r2SCAN+rVV10 predicts that an α-W (110)/CdCN₂ (011̄2) junction has a closest atomic contact across the interface of 2.08 Å and an interface dipole (ID) of 2.00 eV.
r2SCAN with HSE06 band edges gives Y₃Si₅ on top of CdSe (0001) (remark: this method failed a lab check: a barrier's change between two contacts on one III–V crystal; this method failed a lab check: a barrier's change between two nitrides or other such compounds on Si or Ge) a Schottky barrier height for electrons of 0.33 eV and a Schottky barrier height for holes of 1.08 eV.
r2SCAN+rVV10 gives R-3m PdCoO2(0001) on P63mc BeO(11-20) (remark: this method failed a lab check: work of separation) an ideal work of separation of 1.68 J/m2.
r2SCAN+rVV10 predicts that a Nb₄AlC₃ (0001)/InGaP₂ (112) [zincblende (110)] junction has a closest atomic contact across the interface of 2.52 Å and an interface dipole (ID) of 0.13 eV.
r2SCAN+rVV10 with HSE06 band edges predicts that P63/mmc TiSe(10-10) on Fm-3m YN(100) (remark: this method failed a lab check: a barrier's change between two metals on one substrate) has a Schottky barrier height for electrons of 0.47 eV and a Schottky barrier height for holes of 0.59 eV.
r2SCAN with hybrid band edges predicts that the a-Y₀.₈Si₀.₂O₁.₆/InGaSb₂ heterojunction (remark: a learned potential made the glass; this method failed its lab check) has an electron tunneling barrier of 3.152 eV and a hole tunneling barrier of 2.999 eV.
r2SCAN+rVV10 predicts that a TaB (001)/Lu₂SiO₅ (201̄) junction has a closest atomic contact across the interface of 1.97 Å and an interface dipole (ID) of 0.65 eV.
a dielectric-dependent hybrid with spin–orbit coupling predicts that the KNbO₃–Na₀.₅K₀.₅TaO₃ heterointerface, coherently strained to (001)-oriented BaHf₀.₂₅Ti₀.₇₅O₃ has a valence band offset of the first layer with respect to the second layer of 0.182 eV, a calculated band gap of the first layer of 2.815 eV and a calculated band gap of the second layer of 3.750 eV.
r2SCAN+rVV10 gives the Y₂SiO₅ (001)/Pt (111) interface an interfacial distance of 2.20 Å.
r2SCAN+rVV10 gives an YPt₃ (100)/CoAl₂O₄ (100) junction a closest atomic contact across the interface of 2.10 Å and an interface dipole (ID) of -1.99 eV.
r2SCAN+rVV10 predicts that a LaCuOS (101)/Ba₄Sb₂O (001) junction has an ideal work of separation of 0.74 J/m2, a closest atomic contact across the interface of 2.51 Å and an interface dipole (ID) of -1.39 eV.
r2SCAN+rVV10 gives Fm-3m YP(100) on I23 Bi12GeO20(110) a closest atomic contact across the interface of 2.17 Å and an interface dipole (ID) of 0.29 eV.
dielectric-dependent PBE0 predicts that amorphous Sc0.6Ti0.4O1.7 on GaN (remark: a learned potential made the glass) has a calculated dielectric film band gap (Eg) of 5.231 eV.
r2SCAN+rVV10 predicts that F-43m BAs(110) on Amm2 BaTiO3(010) has an ideal work of separation of 1.48 J/m2, a closest atomic contact across the interface of 1.43 Å and an interface dipole (ID) of 1.36 eV.
r2SCAN+rVV10 with HSE06 band edges gives Ti₃Ge (100)/NaH (100) (remark: this method failed a lab check: a barrier's change between two metals on one substrate) a Schottky barrier height for electrons of 1.43 eV and a Schottky barrier height for holes of 3.47 eV.
r2SCAN+rVV10 with HSE06 band edges predicts that Cmcm NiB(110) on R-3m KHoS2(10-14) (remark: this method failed a lab check: a barrier's change between two metals on one substrate; 4f levels left out) has a Schottky barrier height for electrons of 1.27 eV and a Schottky barrier height for holes of 1.91 eV.
r2SCAN+rVV10 predicts that a ZnSe₂ (100)/KN₃ (001) junction has an ideal work of separation of 0.44 J/m2, a closest atomic contact across the interface of 2.24 Å and an interface dipole (ID) of 0.53 eV.
HSE06 with spin–orbit coupling gives AlN/Al0.5Ga0.5N on AlN(10−10) a conduction band offset of the second layer with respect to the first layer of -0.707 eV, a calculated band gap of the first layer of 5.635 eV and a calculated band gap of the second layer of 4.470 eV.
r2SCAN+rVV10 gives a Cu₃Ge (100)/Ag₂SiO₃ (010) junction a closest atomic contact across the interface of 1.97 Å and an interface dipole (ID) of -0.15 eV.
r²SCAN gives ScSi on top of AlAs (110) an interfacial energy of -0.03 J/m2.
r2SCAN+rVV10 predicts that Pnma NiSi(001) on P42/nmc ZrO2(001) has a closest atomic contact across the interface of 1.68 Å and an interface dipole (ID) of -0.28 eV.
r2SCAN+rVV10 predicts that a NbAs₂ (001)/SiGe (110) junction has a closest atomic contact across the interface of 2.53 Å and an interface dipole (ID) of -1.01 eV.
HSE06 with spin–orbit coupling gives GaN/In0.0625Al0.9375N on GaN(0001) a conduction band offset of the second layer with respect to the first layer of 0.978 eV, a calculated band gap of the first layer of 3.223 eV and a calculated band gap of the second layer of 4.718 eV.
r2SCAN+rVV10 with HSE06 band edges gives V₃Sb (110)/SiGe (110) (remark: this method failed a lab check: a barrier's change between two metals on one substrate) a Schottky barrier height for electrons of 0.84 eV and a Schottky barrier height for holes of 0.17 eV.